Calculations on the reaction Ga-O + HF → Ga-F + H-O of one molecule with one Ga-O bond in non-crystalline Ga2O3 (before reaction, with the molecule by one 1.84 Å bond chosen for a low TS, which joins the attacked Ga (4 O neighbours) and the leaving O (3 Ga neighbours, at 94° and 118° to the bond)) with r2SCAN+rVV10 (remark: a learned potential made the glass) yield a Ga–O distance for the scissile bond (attacked to departing atom) of 1.87 angstrom, a r(Ga_attacked–F_molecule) of 3.17 angstrom, a distance between the F of the molecule and the transferred H of 1.02 angstrom and an internuclear distance r from the migrating H to the leaving-group O of 1.40 angstrom.